HfAuIn (F-43m, no. 216) by HLE16 → hole mass (harmonic mean over directions) 0.721 m_e
Cs2Cu2SSe (Amm2, no. 38) by PBEsol (remark: doubtful) → hole mass (harmonic mean over directions) 0.515 m_e